Simulation summary

Q: What does GGA-PBEsol give for Pd2AuTl in P4_2/mmc?
A: The atomic volume is 16.9 Å3/atom.

Q: What does rVV10+SOC give for WIr2Co in I4/mmm?
A: The density of electronic states g(E) within roughly 0.2 eV on either side of the Fermi level is 0.799 states/eV per atom, the maximum local spin moment is 1.145 μ_B and the maximum absolute site-resolved orbital moment m_orb is 0.084 μ_B.

Task: estimate the PET-OMat-S (machine-learned potential) result for In4Ga3P3As4 in R3m.
Answer: atomic volume 25.8 Å3/atom

Task: estimate the WC result for HfTaV2O6 in R3 (remark: not the ground state).
Answer: density of electronic states g(E) within roughly 0.2 eV on either side of the Fermi level 0.446 states/eV per atom, degree of spin polarisation around E_F 8.18 % and maximum local spin moment 2.120 μ_B